C vacancy near the SiO2/4H-SiC(11-20) interface, site coordinated to 4 Si in the 4H-SiC layer, at a distance of 0.7 Å from interface 1 / DFT (r2SCAN) (remark: one site in one model; the defect moves or rebonds away from this site; includes a wider rearrangement of the stack; not converged with the cell's size; the same calculation in HSE06 missed its lab check) / defect effective U parameter centered on charge state +1: 0.13 eV